Simulation summary

We ran RPBE on r²SCAN+rVV10 geometries on a lone Li atom on free-standing defective graphene with a two-atom vacancy (remark: the same calculation in r2SCAN+rVV10 missed its lab check) and found that its E_b at the lowest-energy site, relative to the free atom (positive = bound) is 2.04 eV, its E_TS − E_free atom for penetration through the sheet is -0.53 eV, its most favorable site energy, adatom on the perfect sheet as reference is -1.01 eV and its saddle-point energy for permeation through the sheet, relative to an adatom on the pristine sheet is 0.50 eV.
We ran rev-vdW-DF2 on hexagonal Rh7B3 in P6_3mc and found that its minimum B-B distance is 3.234 Å, its nearest B–Rh separation is 2.089 Å and its minimum Rh-Rh distance is 2.668 Å.
We ran r²SCAN on r²SCAN+rVV10 geometries on a slab model of the tetragonal ZrO2 (001) surface (P42/nmc, free-standing, 6 cation layers) (indexing cell: 3.6 × 3.6 × 5.2 Å, surface substitution: O → 2 F, count on each face: 1 per 26 Å² cell) (remark: not checked against measurements) and found that its E_rel of the parent crystal (reference: bulk monoclinic P21/c) is 79.8 meV per cation.
When the dissociation of BeCl2 into BeCl and Cl in the gas phase is calculated with PBE0-D3(BJ)//ωB97X-D3(BJ) (remark: not checked against measurements), the BDE at 0 K is 5.43 eV.
We ran ωB97M-V/SMD//B3LYP-D4 with 12 explicit outer waters on the reaction [In(H2O)6]³⁺ + C9H6NO⁻ ⇌ [In(C9H6NO)(H2O)4]²⁺ + 2 H2O in aqueous solution (ligand, in any protonation state: 8-hydroxyquinolinate) (remark: this method missed its lab check; the method's mean absolute error on like measurements is 1.8 log units) and found that its log10 of the association constant at 25 °C is 15.1 and its standard reaction free energy ΔG° at 25 °C is -86.1 kJ mol⁻¹.
We ran harmonic transition-state theory on optB88-vdW//rev-vdW-DF2 on the reaction CH3C(O)2CHC(CH2)O* + O* → CH3C(O)2CHC(CH)O* + OH* on Mo(110) (remark: the same calculation in rev-vdW-DF2 missed its lab check on barriers) and found that its log10 of the forward rate constant in s⁻¹ at 200 °C, per site at unit coverages is -2.9, its log10 of the forward rate constant in s⁻¹ at 300 °C, per site at unit coverages is -0.1, its log10 of the forward rate constant in s⁻¹ at 400 °C, per site at unit coverages is 1.8 and its log10 k_b (s⁻¹ per site, unit coverages) at 300 °C is 7.5.
We ran harmonic transition-state theory on rev-vdW-DF2 on the reaction MoCp(NH)* → MoCpN* + H* on Mo/N-terminated β-Mo2N(001) (remark: this method missed its lab check on barriers) and found that its log10 of the rate constant of the forward reaction in s⁻¹ at 200 °C is 2.1, its log10 of the rate constant of the forward reaction in s⁻¹ at 300 °C is 4.1, its log10 of the rate constant of the forward reaction in s⁻¹ at 400 °C is 5.5 and its log10 k_b (s⁻¹ per site, unit coverages) at 300 °C is 5.5.
When the 10-cation-layer free-standing (11-20) slab of hexagonal wurtzite ZnO (P63mc) (ε_∥ = +2% (biaxial), no surface passivation) is calculated with r²SCAN+rVV10 (remark: not checked against measurements), the interlayer separation Δz between cation planes 1 and 2 (plane 1 at the surface, two-face average) is 1.274 Å, the interlayer separation Δz between cation planes 2 and 3 (plane 1 at the surface, two-face average) is 1.663 Å, the interlayer separation Δz between cation planes 3 and 4 (plane 1 at the surface, two-face average) is 1.543 Å, the interlayer separation Δz between cation planes 4 and 5 (plane 1 at the surface, two-face average) is 1.598 Å and the interlayer separation Δz between cation planes 5 and 6 (plane 1 at the surface, two-face average) is 1.566 Å.
When a single gas-phase pair of neutral Co and La atoms (energetically lowest electronic state obtained) is calculated with scalar-relativistic r²SCAN, the highest occupied molecular orbital energy at a separation of 1.3 Å is -3.21 eV, the highest occupied molecular orbital energy at a separation of 1.4 Å is -3.21 eV, the highest occupied molecular orbital energy at a separation of 1.5 Å is -3.22 eV, the highest occupied molecular orbital energy at a separation of 1.6 Å is -3.26 eV, the highest occupied molecular orbital energy at a separation of 1.8 Å is -3.39 eV and the highest occupied molecular orbital energy at a separation of 2 Å is -3.57 eV.
When polar orthorhombic (Pca21) HfO2 with Ca on 3.12% of the cation sites and compensating vacancies on 1.56% of the O sites ((111) film at -2% biaxial strain, one quasi-random Hf31CaO63 cell) is calculated with r²SCAN+rVV10, the cell volume per cation is 32.53 Å^3, the average polar anion displacement relative to the fluorite structure is 0.287 Å and the σ_in-plane, mean (+ tensile, − compressive) is -8.4 GPa.
We ran PW6B95-D3(BJ)//ωB97X-D3(BJ) on the gas-phase abstraction Cu(acac)2 + CH3 → Cu(CH3C(O)CHC(CH2)O)(acac) + CH4 (acac: acetylacetonate) (remark: the same calculation in ωB97M-V missed its lab check on transition metals' reaction enthalpies) and found that its Δ_rH(298 K) is -51.1 kJ mol⁻¹.
We ran ωB97M-V//ωB97X-D3(BJ) on the dissociation of TiF2(NH2)⁻ into TiF(NH2)⁻ and F in the gas phase (remark: not checked against measurements; a ground state's spin is unsure; spin-contaminated) and found that its dissociation energy at 0 K is 6.29 eV.
When the reaction Ni(acac)2* → Ni(CH3C(O)CC(CH3)O)(acac)* + H* on Al/Ni-terminated NiAl(110) precovered with 21.9 Ni per nm² (1.64 nm² cell, acac: acetylacetonate) is calculated with optB88-vdW//rev-vdW-DF2 (remark: the same calculation in rev-vdW-DF2 missed its lab check on clean surfaces' barriers; the surface itself rearranges; the program warned about an electronic state), the E_TS relative to the gas-phase reactant is -1.82 eV.
We ran LAK on r²SCAN geometries on an O atom (bonded to 3 In and 1 Zn; 3.01 Å from the defect) at an O vacancy (charge 0; the missing O was bonded to 2 In and 1 Ga; nearest metals Ga at 1.4 Å, In at 1.8 Å, In at 2.3 Å, Zn at 2.7 Å and Zn at 3.4 Å) in non-crystalline In–Ga–Zn oxide with [In]:[Ga]:[Zn] = 4:2:3 (remark: such values missed their lab check; a learned potential made the glass) and found that its C_Q(¹⁷O) is -2.14 MHz.
When the etch step (*O)(*Si)(*SiH)SiH + HCl(g) → (*O)(*Si)SiHCl + *SiH2 (HCl breaking the Si-Si dimer bond; O inserted in one of its back bonds) on Si(100)-(2×1):H with one H on each dimer atom (cell area 1.18 nm²) is calculated with r²SCAN+rVV10 (remark: not checked against measurements), the energy of adsorption before the reaction step (negative if bound) is -0.29 eV and the reaction energy with the separated reactants as the zero of energy is -1.28 eV.
When Co at the coincidence interface of Rh(111) with N-terminated TiN(111) (one solute atom per 1.00 nm², matched at 16:13 surface cells, rotated by 13.9°, TiN strained by -0.4% and -0.4%) is calculated with RPBE (remark: not checked against measurements; an idealized interface, with no sites tried inside the TiN), the min E_seg vs. substitutional solute in bulk Rh (E_seg < 0: segregation favored) is -0.28 eV.
We ran r²SCAN+rVV10 on wurtzite-structure GaN containing 25 at.% magnesium and 25 at.% hafnium relative to total cations (stress-free, Ga24Mg12Hf12N48 SQS supercell, one configuration) (remark: not checked against measurements) and found that its a-axis lattice parameter is 3.338 Å and its lattice constant c is 5.186 Å.
We ran DD-r²SCAN on the Al-vacancy pair (Al_Zn–V_In) in monoclinic ZnGaInO4 in P2/m (cation-ordered structure, lowest-energy configuration for each charge state) (remark: not checked against measurements) and found that its relaxation volume of the defect with charge -2, electron chemical potential at the VBM is -4.1 Å^3, its relaxation volume ΔV_rel of the -2 charge state, Fermi energy at the conduction band edge is -11.5 Å^3, its dE_f/dε_∥ ((001) biaxial strain, tension positive, charge state -2, E_F = E_VBM) is 68 meV/% and its linear coefficient of E_f(ε) for uniaxial stress in the [100] direction, ε > 0 in tension, charge state -2, ε_F at the VBM is 44 meV/%.
When Rh at the Si position in β-Si3N4 (μ_tot(q = -1) = 2 μB, μ_tot(q = -2) = 3 μB) is calculated with HSE06 hybrid DFT (remark: such barriers missed their lab check, and real ones can be far lower), the electron capture barrier E_b (classical, CCD, initial charge state q = -1) is 0.71 eV, the ΔE_b for e⁻ capture (Marcus), initial charge state -1 is 0.79 eV and the Marcus hole-capture barrier, q = -2 is 1.86 eV.
When an adjacent V_W–H_ad pair in a free-standing 2H-WSe2 monolayer is calculated with r²SCAN+rVV10 (remark: not checked against measurements), the formation energy when neutral (from H2 gas and bcc W) is 5.23 eV.
When the reaction Si-Si + H2 → Si-H + H-Si of one molecule with one Si-Si bond in a-Si:H with 10 at.% H (H12Si108 model) (lowest located in a site search for this bond type) is calculated with r²SCAN+rVV10 (remark: this method missed its lab check on reaction energies; a learned potential made the glass; some cells of the glass have a lower form), the ΔE_r with respect to the isolated gas molecule and the empty glass host (exothermic if < 0) is -1.30 eV.
When the F-vacancy pair (F_O–V_O) in cubic Sc2O3 (ground-state structure at each charge state q) is calculated with DD-r²SCAN (remark: not checked against measurements), the relaxation volume of the defect with charge -1, electron chemical potential at the VBM is 5.6 Å^3, the relaxation volume ΔV_rel of the -1 charge state, Fermi energy at the conduction band edge is 4.3 Å^3, the min. slope of formation energy vs. (001) biaxial tensile strain across orientational variants of the defect, q = -1, E_F = VBM is -80 meV/%, the maximum dE_f/dε over defect orientations for biaxial tensile strain in the (001) plane, q = -1, E_F at the VBM is -69 meV/%, the strain derivative of the defect formation energy for uniaxial stress along [110] (tensile strain positive), charge state -1, E_F at the VBM, minimum over defect orientations is -59 meV/% and the maximum strain derivative of the defect formation energy over orientations, uniaxial tension along [110], charge state -1, Fermi level at the VBM is -2 meV/%.
When the reaction Co(CH3)2* → Co vacancy + Co(CH3)2(g) at a top Co atom (originally bonded to 5 Cl) on CoCl2(10-14) (cell area 1.49 nm²) is calculated with rev-vdW-DF2//r²SCAN+rVV10 (remark: not checked against measurements; its electronic state is in doubt), the desorption energy of the volatile etch product is 2.74 eV.
We ran BEEF-vdW on rescaled rev-vdW-DF2 geometries on Mo in place of one Nb atom 4.6 Å below the Nb(110) surface (remark: the same calculation in rev-vdW-DF2 missed its lab check on pure metals) and found that its Mo-for-Nb substitution energy vs. solid molybdenum and niobium is -0.26 eV.